DFT results

compound, symmetry, system, theory, remark, result
(110) FeCoPdNi surface, P4mm, film thickness 7.2 Å, vdW-DF-C09, doubtful: it includes the strain energy of another functional's geometry, surface energy γ 2.6 J m⁻²
Sr₂UCu₂S₅, C2/m, -, PBEsol+SOC, -, maximum site-projected spin moment 1.616 Bohr magnetons; maximum on-site orbital magnetic moment (absolute value) 1.986 Bohr magnetons
Cs₂ThI₂Br₄, I4/mmm, -, r2SCAN+SOC, doubtful: it includes the strain energy of another functional's geometry, "E_mix (ref. Cs₂ThI₆ and Cs₂ThBr₆, both Fm3̄m) 3.780 meV/atom"
Cd2HgS3, Cmc21, "(100) surface, 12.4 Å film", PBEsol+D3, -, ionization potential (IP) 5.9 eV